Relaxed structures from a DFT study of interstitial O near the interface of amorphous ZrO2 on amorphous Al2O3

They can include metastable forms and reference structures, such as a clean host or a free molecule. Learned potentials proposed many of the starting structures, and made any amorphous part.

A periodic cell (Al52O159Zr40, charge -2), relaxed in r2SCAN:
251
Lattice="11 0 0 0 11 0 0 0 23.5601" pbc="T T T"
Al 3.266 7.109 0.089
O 0.709 4.49 0.16
Zr 0.016 6.537 0.17
Zr 4.654 2.219 0.43
Zr 1.115 9.446 0.389
O 9.611 3.076 0.539
O 7.092 7.254 0.45
O 2.319 0.129 0.556
O 3.714 5.395 0.559
Zr 8.143 1.751 0.82
Zr 4.498 9.94 1.037
O 10.113 8.276 1.056
Zr 8.042 8.899 1.085
O 1.664 7.52 1.281
O 4.384 7.745 1.402
O 8.622 10.898 1.373
O 7.423 4.994 1.598
O 0.871 1.937 1.669
O 6.318 9.79 1.778
Zr 5.339 5.765 1.89
O 4.326 1.048 1.99
O 5.002 3.648 1.975
O 10.225 5.857 2.119
Zr 0.018 3.801 2.192
O 0.788 9.787 2.396
O 6.927 1.579 2.51
O 3.34 9.847 2.679
Zr 2.109 0.588 2.762
O 1.605 4.331 3.117
Zr 10.651 8.03 3.069
O 8.519 8.93 3.113
O 6.636 6.731 3.336
Zr 2.978 7.921 3.26
Zr 8.281 5.343 3.422
O 3.942 6.14 3.391
Zr 7.407 10.789 3.489
Zr 5.192 2.376 3.588
O 9.488 3.619 3.587
O 1.265 7.026 3.976
O 9.106 0.766 4.098
O 3.322 1.568 4.124
O 6.906 3.892 4.182
O 0.976 0.806 4.414
O 9.414 6.958 4.388
O 6.037 9.554 4.446
O 4.346 3.9 4.655
Zr 2.635 5.043 4.687
Zr 7.466 7.96 4.846
O 10.907 8.978 4.944
O 6.533 1.367 5.017
Zr 8.353 2.492 5.005
O 3.431 8.467 5.111
Zr 10.403 10.874 5.463
O 7.564 5.94 5.565
O 8.437 9.748 5.564
O 1.798 3.454 5.701
Zr 5.762 4.814 5.912
Zr 2.339 1.46 5.968
Zr 10.95 7.179 6.082
O 10.044 1.933 6.232
Zr 4.769 9.475 6.176
O 4.137 0.453 6.339
O 10.268 5.226 6.34
O 1.628 5.956 6.299
O 4.127 5.947 6.414
O 6.527 8.301 6.628
O 7.84 3.454 6.7
O 1.283 10.903 6.686
O 4.959 3.305 7.135
Zr 0.818 4.19 7.37
Zr 8.488 5.289 7.457
O 1.118 8.134 7.463
Zr 7.818 9.725 7.538
O 9.906 10.5 7.524
O 7.758 0.838 7.581
Zr 5.726 1.445 7.551
O 9.324 7.384 7.604
O 6.436 5.404 7.753
Zr 2.881 6.924 7.853
O 5.858 10.338 7.928
O 1.674 2.348 7.95
O 3.784 8.797 7.959
Zr 9.501 1.677 8.205
O 10.026 3.78 8.45
Zr 0.732 9.962 8.389
O 1.74 5.377 8.714
O 4.153 0.989 8.977
Zr 5.214 4.378 9.013
O 6.309 2.537 9.186
O 4.323 6.185 9.421
O 10.946 0.824 9.484
O 8.27 5.647 9.495
O 8.317 9.352 9.474
Zr 4.34 10.051 9.606
O 3.754 3.263 9.776
O 2.166 10.51 9.774
Zr 2.285 1.902 9.888
Zr 9.37 7.491 9.851
O 10.958 8.8 9.863
O 2.367 7.541 10.047
O 8.83 2.209 10.069
O 5.76 8.579 10.274
O 10.542 5.835 10.422
Zr 9.298 4.153 10.554
O 5.851 0.07 10.722
O 1.444 3.729 10.711
Zr 1.528 5.824 10.849
Zr 5.362 2.051 10.938
O 5.688 4.189 11.062
Zr 4.432 7.284 11.136
Zr 7.272 9.716 11.21
Zr 10.138 1 11.407
Zr 1.485 9.148 11.413
O 3.614 9.16 11.48
O 3.577 1.403 11.552
O 8.418 7.868 11.578
O 8.213 0.425 11.937
O 1.172 1.484 11.877
O 10.201 2.969 12.042
O 0.599 7.472 12.025
O 8.203 4.645 12.21
O 10.873 10.193 12.21
Al 0.91 3.332 12.339
O 3.037 6.222 12.342
O 6.119 6.661 12.303
Al 6.477 4.938 12.358
O 6.306 2.14 12.849
O 0.626 5.039 12.907
Al 2.607 1.22 13.015
Al 7.557 7.44 13.146
O 7.021 9.19 13.216
Al 10.867 6.58 13.353
O 2.033 10.435 13.401
Al 8.014 1.433 13.453
O 2.16 2.971 13.597
O 9.834 0.892 13.745
O 9.095 6.45 13.784
O 4.077 0.7 14.008
Al 0.25 10.723 13.967
Al 8.396 4.642 14.136
O 6.615 4.66 14.093
Al 2.771 6.581 14.104
O 3.552 8.218 14.24
Al 5.527 1.592 14.356
O 8.65 2.9 14.351
O 0.974 7.306 14.54
Al 3.503 10.002 14.465
O 6.978 0.571 14.689
O 4.478 5.96 14.654
O 6.818 7.357 14.941
Al 6.881 9.805 14.88
Al 10.186 2.141 15.043
O 0.847 1.169 15.098
Al 1.657 3.828 15.073
Al 4.984 7.615 15.213
Al 5.406 4.671 15.344
O 10.75 9.655 15.291
O 10.882 3.827 15.431
O 2.261 5.426 15.441
O 5.19 2.886 15.54
O 5.216 9.533 15.465
O 8.244 9.228 15.856
O 8.441 5.133 15.974
Al 0.352 8.134 16.005
O 2.921 10.557 16.042
Al 8.225 7.385 16.111
O 2.437 2.916 16.332
Al 2.096 1.095 16.366
O 9.543 1.226 16.406
O 9.974 7.046 16.384
Al 10.213 5.148 16.619
Al 9.461 10.373 16.558
O 4.412 7.38 16.877
O 5.848 4.878 17.096
Al 2.243 6.079 17.102
O 1.671 7.79 17.242
Al 4.333 10.198 17.196
O 5.152 0.721 17.295
Al 5.46 2.37 17.277
O 7.206 2.782 17.516
Al 7.636 4.579 17.491
O 0.675 5.405 17.573
Al 8.479 1.588 17.726
O 7.393 7.153 17.698
O 10.568 9.976 17.802
O 8.024 10.918 17.828
Al 5.66 7.614 18.043
O 2.366 1.358 18.073
Al 2.544 3.189 18.103
O 9.548 4.282 18.096
O 3.177 5.082 18.217
O 5.59 9.344 18.254
O 3.007 9.957 18.476
O 4.409 3.073 18.607
Al 4.917 4.929 18.673
Al 2.049 8.569 18.803
Al 6.984 10.141 18.956
O 1.111 3.448 19.184
O 7.583 5.045 19.231
O 9.103 1.998 19.302
Al 0.094 4.972 19.254
O 5.333 6.552 19.387
Al 8.014 6.867 19.465
Al 10.714 10.354 19.456
Al 2.672 0.374 19.561
O 9.736 6.691 19.669
Al 8.778 3.764 19.764
O 7.719 8.748 19.756
O 0.624 8.879 19.814
O 0.894 0.512 20.007
O 2.995 7.857 20.141
O 1.103 6.144 20.185
O 6.693 0.355 20.288
O 2.765 1.962 20.49
Al 1.005 2.23 20.462
O 5.332 4.39 20.462
Al 3.981 3.17 20.621
Al 10.983 7.465 20.596
O 9.427 10.744 20.585
Al 8.25 1.225 20.706
O 10.197 4.168 20.76
O 3.748 10.576 20.829
O 7.787 2.981 21.025
Al 2.673 6.258 20.997
Al 5.697 6.038 21.194
O 7.278 6.86 21.198
O 2.977 4.482 21.369
Al 3.941 8.8 21.368
Al 5.292 0.212 21.47
Al 7.251 8.596 21.458
O 5.066 2.174 21.62
O 5.657 9.28 21.697
Al 6.37 3.419 21.863
O 4.299 6.914 21.929
O 0.44 2.397 22.144
O 0.016 8.008 22.291
Al 9.503 10.598 22.338
O 8.451 0.994 22.481
Al 10.317 3.826 22.578
O 6.335 5.028 22.617
O 8.391 9.26 22.611
O 1.932 6.323 22.657
O 9.387 5.468 22.956
O 3.089 8.884 23.035
Al 2.472 4.519 23.133
O 0.038 10.926 23.094
O 5.153 0.308 23.242
Al 1.269 1.514 23.512
O 6.595 2.682 23.507
O 2.766 2.751 23.45
Al 7.714 5.688 23.517

A periodic cell (Al52O159Zr40), relaxed in r2SCAN:
251
Lattice="11 0 0 0 11 0 0 0 23.5601" pbc="T T T"
O 0.695 4.501 0.135
Al 3.272 7.126 0.069
Zr 0.011 6.551 0.157
Zr 4.613 2.248 0.417
Zr 1.106 9.456 0.377
O 9.598 3.087 0.516
O 3.715 5.401 0.541
O 7.068 7.235 0.522
O 2.304 0.143 0.567
Zr 8.117 1.781 0.819
Zr 4.475 9.973 1.03
O 10.088 8.282 1.05
Zr 8.025 8.901 1.069
O 1.657 7.539 1.264
O 4.368 7.765 1.4
O 8.585 10.926 1.423
O 7.431 4.968 1.593
O 0.844 1.933 1.658
O 6.302 9.807 1.76
Zr 5.344 5.786 1.867
O 4.331 1.069 1.987
O 4.995 3.666 1.993
O 10.212 5.857 2.112
Zr 10.998 3.797 2.157
O 0.77 9.791 2.394
O 6.951 1.609 2.586
O 3.336 9.865 2.702
Zr 2.088 0.592 2.757
O 1.613 4.314 3.068
Zr 10.641 8.037 3.057
O 8.495 8.93 3.118
Zr 2.963 7.924 3.235
Zr 8.282 5.334 3.396
O 3.932 6.141 3.362
O 6.642 6.695 3.373
Zr 7.417 10.776 3.449
Zr 5.18 2.389 3.583
O 9.489 3.593 3.571
O 1.251 7.039 3.911
O 3.297 1.6 4.111
O 9.072 0.729 4.192
O 6.938 3.917 4.216
O 9.388 6.949 4.395
O 0.983 0.75 4.458
O 6.051 9.56 4.454
Zr 2.648 5.008 4.606
O 4.397 3.92 4.688
Zr 7.456 7.942 4.874
Zr 8.354 2.499 5.023
O 10.907 8.96 4.96
O 6.486 1.435 5.142
O 3.426 8.396 5.14
Zr 10.411 10.836 5.508
O 1.806 3.413 5.647
O 8.469 9.666 5.644
O 7.518 5.975 5.705
Zr 2.346 1.426 5.969
Zr 5.813 4.763 5.98
Zr 10.891 7.155 6.074
Zr 4.769 9.453 6.136
O 1.594 5.93 6.179
O 4.157 0.424 6.279
O 10.042 1.965 6.271
O 10.188 5.179 6.295
O 4.156 5.924 6.443
O 7.712 3.454 6.716
O 6.5 8.312 6.662
O 1.312 10.873 6.765
O 4.853 3.262 7.179
Zr 0.74 4.143 7.226
Zr 5.773 1.43 7.41
O 1.105 8.103 7.448
Zr 8.487 5.256 7.538
O 7.799 0.808 7.629
O 9.371 7.343 7.644
Zr 7.822 9.691 7.581
O 9.934 10.461 7.568
Zr 2.88 6.913 7.69
O 1.576 2.341 7.916
O 5.833 10.373 7.914
O 6.422 5.3 7.973
O 3.766 8.758 7.959
Zr 9.559 1.628 8.246
O 10.004 3.749 8.429
Zr 0.744 9.886 8.427
O 1.538 5.473 8.568
O 3.982 1.022 8.873
Zr 5.092 4.222 9.024
O 6.182 2.424 9.206
O 4.107 6.073 9.411
O 0.015 0.759 9.514
O 8.418 9.312 9.51
Zr 4.342 10.072 9.519
O 8.601 5.612 9.568
Zr 2.266 1.808 9.783
O 3.204 3.668 9.791
O 2.201 10.427 9.824
Zr 9.476 7.468 9.938
O 0.084 8.724 10.028
O 8.926 2.182 10.119
O 5.824 8.506 10.138
O 2.34 7.441 10.286
Zr 2.128 5.373 10.523
Zr 9.588 4.067 10.62
O 0.806 3.763 10.655
O 5.865 10.973 10.655
Zr 5.653 1.904 11.113
O 5.601 4.051 11.058
O 10.621 6.109 11.143
Zr 4.504 7.302 11.06
Zr 7.299 9.629 11.204
O 3.734 9.171 11.437
Zr 10.186 0.877 11.456
O 3.733 1.601 11.457
Zr 1.615 9.072 11.488
O 8.452 7.863 11.626
O 1.308 1.471 11.752
O 8.22 0.355 11.943
O 8.223 4.429 12.125
O 3.368 5.865 12.188
O 6.171 6.572 12.216
O 10.175 2.739 12.275
Al 6.512 4.839 12.28
O 10.973 10.161 12.261
Al 0.877 3.204 12.372
O 1.554 7.392 12.846
Al 2.747 1.246 12.919
Al 10.599 6.228 12.928
O 6.472 2.106 12.953
Al 7.521 7.359 13.143
O 0.638 4.805 13.228
O 6.951 9.118 13.187
O 2.127 10.453 13.389
Al 8.114 1.338 13.53
O 2.233 2.942 13.532
O 0.319 7.701 13.615
O 8.955 6.252 13.711
O 4.243 0.654 13.842
Al 2.956 6.519 13.834
O 9.813 0.742 13.866
O 6.583 4.59 14.042
Al 0.316 10.667 14.05
Al 8.351 4.531 14.179
O 3.658 8.185 14.152
Al 5.625 1.535 14.423
Al 3.597 10.011 14.432
O 8.639 2.814 14.477
O 7.034 0.477 14.74
O 4.452 5.879 14.713
Al 1.519 4.089 14.844
O 6.778 7.337 14.937
Al 6.867 9.711 14.864
O 0.873 1.206 15.043
Al 10.227 2.116 15.095
O 2.017 5.808 15.23
Al 4.96 7.567 15.244
Al 5.42 4.596 15.347
O 10.797 9.707 15.445
O 10.825 3.827 15.497
O 5.207 9.523 15.494
O 5.222 2.808 15.596
O 8.231 9.184 15.851
O 8.401 5.179 15.993
O 3.054 10.774 15.954
Al 8.192 7.321 16.11
Al 2.183 1.318 16.221
O 2.381 3.177 16.167
O 9.96 7.067 16.38
O 9.658 1.23 16.524
Al 10.22 5.174 16.611
Al 9.341 10.424 16.558
Al 0.046 8.445 16.661
O 4.326 7.376 16.886
Al 2.249 6.235 16.98
O 5.847 4.879 17.092
Al 4.347 10.292 17.183
O 1.617 7.906 17.32
Al 5.495 2.399 17.365
O 5.277 0.731 17.479
Al 7.632 4.647 17.537
O 0.704 5.489 17.522
O 7.239 2.839 17.569
O 7.346 7.155 17.695
Al 8.521 1.659 17.768
O 10.329 9.656 17.836
O 8.028 10.982 17.823
O 2.457 1.528 17.932
Al 2.509 3.37 17.96
Al 5.61 7.631 18.041
O 9.567 4.362 18.121
O 3.175 5.167 18.069
O 5.538 9.351 18.234
O 2.966 10.056 18.389
O 4.376 3.154 18.603
Al 4.877 4.974 18.649
Al 2.126 8.638 18.862
Al 6.899 10.232 18.909
O 1.136 3.531 19.132
Al 0.13 5.041 19.211
O 9.13 2.054 19.346
O 7.602 5.11 19.274
Al 2.658 0.489 19.443
O 5.294 6.573 19.382
Al 10.675 10.351 19.428
Al 8.004 6.946 19.471
O 0.829 0.616 19.737
O 9.734 6.835 19.657
O 7.659 8.83 19.712
Al 8.798 3.832 19.795
O 0.685 8.972 19.846
O 1.121 6.229 20.149
O 3.045 7.904 20.151
O 6.684 0.416 20.285
Al 0.958 2.29 20.384
O 2.712 1.983 20.475
O 5.322 4.42 20.459
Al 3.944 3.196 20.577
Al 0.004 7.537 20.597
O 9.431 10.769 20.58
Al 8.245 1.269 20.727
O 10.24 4.242 20.747
O 3.726 10.623 20.755
Al 2.682 6.3 20.996
O 7.814 3.034 21.069
Al 5.695 6.07 21.188
O 7.25 6.941 21.193
O 2.957 4.515 21.337
Al 5.25 0.277 21.443
Al 7.223 8.68 21.416
Al 3.94 8.87 21.376
O 5.036 2.211 21.593
O 5.638 9.353 21.707
Al 6.347 3.453 21.845
O 4.299 6.944 21.941
O 0.407 2.394 22.093
O 0.034 8.058 22.299
Al 9.498 10.609 22.33
O 8.436 0.995 22.497
Al 10.313 3.843 22.551
O 6.341 5.059 22.609
O 1.923 6.344 22.646
O 8.374 9.277 22.607
O 9.381 5.494 22.945
O 3.081 8.918 23.032
Al 2.459 4.539 23.106
O 0.033 10.947 23.08
O 5.085 0.348 23.223
O 2.729 2.767 23.429
Al 1.242 1.522 23.483
O 6.56 2.692 23.503
Al 7.715 5.696 23.52

A periodic cell (Al52O159Zr40), relaxed in r2SCAN:
251
Lattice="11 0 0 0 11 0 0 0 23.5601" pbc="T T T"
O 0.701 4.498 0.135
Al 3.276 7.123 0.081
Zr 0.017 6.547 0.159
Zr 4.619 2.238 0.42
Zr 1.112 9.45 0.379
O 9.603 3.086 0.516
O 3.719 5.397 0.547
O 7.075 7.239 0.515
O 2.31 0.135 0.575
Zr 8.124 1.775 0.828
O 10.091 8.275 1.05
Zr 4.473 9.969 1.045
Zr 8.029 8.902 1.072
O 1.664 7.536 1.267
O 4.371 7.76 1.414
O 8.592 10.92 1.42
O 7.433 4.968 1.595
O 0.842 1.928 1.657
O 6.303 9.806 1.767
Zr 5.346 5.774 1.871
O 4.333 1.057 1.991
O 4.993 3.652 1.993
O 10.216 5.853 2.113
Zr 10.992 3.791 2.153
O 0.763 9.789 2.392
O 6.952 1.599 2.586
O 3.333 9.854 2.722
Zr 2.075 0.582 2.762
O 1.614 4.305 3.056
Zr 10.639 8.032 3.056
O 8.49 8.924 3.119
Zr 2.971 7.913 3.256
Zr 8.278 5.329 3.404
O 3.934 6.127 3.37
O 6.638 6.696 3.364
Zr 7.408 10.766 3.462
Zr 5.172 2.366 3.582
O 9.479 3.586 3.566
O 1.25 7.04 3.907
O 3.284 1.582 4.113
O 9.071 0.724 4.175
O 6.924 3.905 4.205
O 9.384 6.944 4.393
O 0.965 0.744 4.457
O 6.027 9.546 4.456
Zr 2.642 4.985 4.598
O 4.383 3.89 4.688
Zr 7.444 7.935 4.869
Zr 8.34 2.482 5.009
O 10.895 8.953 4.961
O 6.479 1.411 5.126
O 3.415 8.36 5.183
Zr 10.397 10.828 5.512
O 1.785 3.403 5.646
O 8.445 9.678 5.63
O 7.513 5.961 5.676
Zr 2.325 1.414 5.971
Zr 5.808 4.733 5.966
Zr 10.886 7.149 6.072
Zr 4.763 9.453 6.148
O 1.586 5.919 6.161
O 4.139 0.42 6.29
O 10.011 1.946 6.263
O 10.188 5.169 6.293
O 4.144 5.9 6.421
O 7.688 3.453 6.699
O 6.492 8.303 6.659
O 1.283 10.868 6.766
O 4.849 3.268 7.192
Zr 0.742 4.145 7.235
Zr 5.739 1.43 7.449
O 1.101 8.095 7.444
Zr 8.47 5.244 7.512
O 7.768 0.81 7.642
Zr 2.888 6.908 7.633
O 9.361 7.328 7.632
Zr 7.801 9.699 7.573
O 9.912 10.454 7.576
O 1.566 2.334 7.911
O 6.395 5.328 7.935
O 5.814 10.356 7.918
O 3.745 8.748 7.986
Zr 9.547 1.608 8.241
O 9.991 3.737 8.417
Zr 0.739 9.875 8.45
O 1.548 5.499 8.558
O 3.991 1.018 8.884
Zr 5.095 4.268 9.035
O 6.175 2.462 9.216
O 0.007 0.759 9.513
O 8.525 5.589 9.534
O 4.057 6.124 9.459
O 8.365 9.276 9.493
Zr 4.322 10.064 9.546
O 3.225 3.664 9.744
Zr 2.25 1.809 9.786
O 2.18 10.435 9.829
Zr 9.442 7.448 9.895
O 0.03 8.715 10.012
O 8.896 2.151 10.103
O 5.779 8.501 10.205
Zr 2.137 5.334 10.514
O 2.233 7.4 10.515
O 0.843 3.706 10.613
Zr 9.547 4.051 10.575
O 5.873 10.986 10.654
O 10.566 5.974 11.021
Zr 5.65 1.919 11.111
O 5.578 4.074 11.071
Zr 4.435 7.334 11.168
Zr 7.289 9.624 11.207
O 3.699 9.209 11.447
Zr 10.187 0.892 11.452
O 3.728 1.634 11.451
O 8.458 7.84 11.617
Zr 1.55 9.055 11.572
O 1.306 1.477 11.755
O 8.233 0.345 11.959
O 8.21 4.444 12.109
O 10.167 2.773 12.249
Al 6.503 4.851 12.29
O 3.293 5.837 12.26
O 6.151 6.582 12.254
O 10.966 10.22 12.293
Al 0.88 3.205 12.353
Al 10.549 6.136 12.79
Al 2.763 1.258 12.914
O 6.498 2.129 12.944
O 0.335 7.713 12.859
Al 7.534 7.362 13.142
O 0.679 4.839 13.181
O 6.979 9.122 13.198
O 1.683 7.86 13.389
O 2.151 10.536 13.414
Al 8.138 1.361 13.525
O 2.22 2.938 13.539
O 8.995 6.242 13.693
O 4.291 0.671 13.819
O 9.838 0.787 13.879
Al 2.98 6.537 13.886
O 6.59 4.598 14.053
O 3.826 8.201 14.066
Al 0.346 10.72 14.067
Al 8.355 4.544 14.188
Al 5.657 1.558 14.417
Al 3.644 10.034 14.411
O 8.652 2.837 14.487
O 7.065 0.502 14.742
Al 1.547 4.085 14.845
O 4.466 5.887 14.757
O 6.829 7.326 14.94
Al 6.901 9.741 14.864
O 0.875 1.22 15.098
Al 10.238 2.138 15.114
Al 5.027 7.576 15.248
O 2.02 5.803 15.252
Al 5.436 4.6 15.367
O 10.838 9.677 15.405
O 10.848 3.85 15.479
O 5.254 9.543 15.514
O 5.242 2.812 15.606
O 8.26 9.197 15.851
O 3.1 10.785 15.946
O 8.423 5.196 15.997
Al 8.225 7.334 16.121
Al 2.216 1.32 16.231
O 2.409 3.183 16.174
O 9.999 7.079 16.363
O 9.661 1.239 16.53
Al 10.239 5.181 16.61
Al 9.36 10.435 16.558
Al 0.08 8.46 16.664
O 4.368 7.408 16.883
Al 2.249 6.226 16.998
O 5.872 4.888 17.104
Al 4.384 10.289 17.183
O 1.642 7.905 17.325
Al 5.512 2.398 17.375
O 5.302 0.732 17.502
Al 7.657 4.65 17.542
O 0.711 5.489 17.538
O 7.254 2.843 17.576
O 7.377 7.167 17.703
Al 8.529 1.659 17.78
O 10.369 9.678 17.822
O 8.052 10.977 17.836
O 2.484 1.532 17.94
Al 2.531 3.372 17.969
O 9.577 4.359 18.115
O 3.195 5.175 18.077
Al 5.638 7.641 18.051
O 5.562 9.357 18.258
O 2.988 10.059 18.384
O 4.394 3.161 18.608
Al 4.899 4.98 18.657
Al 2.151 8.642 18.866
Al 6.925 10.232 18.927
O 1.153 3.532 19.137
Al 0.141 5.041 19.224
O 7.62 5.113 19.279
Al 2.683 0.488 19.445
O 9.143 2.057 19.354
O 5.317 6.578 19.388
Al 10.696 10.357 19.43
Al 8.024 6.946 19.481
O 0.853 0.617 19.737
O 9.756 6.83 19.656
O 7.686 8.829 19.726
Al 8.81 3.833 19.8
O 0.699 8.971 19.84
O 1.139 6.228 20.155
O 3.061 7.904 20.158
O 6.704 0.418 20.297
Al 0.98 2.288 20.388
O 2.733 1.982 20.478
O 5.338 4.422 20.463
Al 3.962 3.197 20.584
Al 0.024 7.538 20.599
O 9.451 10.773 20.582
Al 8.262 1.272 20.737
O 10.252 4.246 20.748
O 3.741 10.62 20.759
Al 2.697 6.299 21.004
O 7.831 3.038 21.079
Al 5.709 6.07 21.196
O 7.268 6.936 21.201
O 2.971 4.513 21.343
Al 5.265 0.272 21.449
Al 7.239 8.674 21.427
Al 3.955 8.867 21.385
O 5.051 2.209 21.598
O 5.654 9.349 21.707
Al 6.361 3.451 21.856
O 4.311 6.941 21.948
O 0.416 2.393 22.092
O 0.05 8.059 22.301
Al 9.511 10.608 22.333
O 8.451 0.994 22.503
Al 10.321 3.841 22.552
O 6.348 5.056 22.618
O 8.389 9.276 22.61
O 1.933 6.341 22.651
O 9.388 5.492 22.947
O 3.093 8.914 23.038
Al 2.466 4.534 23.111
O 0.047 10.946 23.079
O 5.088 0.338 23.228
O 2.736 2.761 23.431
Al 1.247 1.516 23.485
O 6.568 2.685 23.51
Al 7.723 5.697 23.525
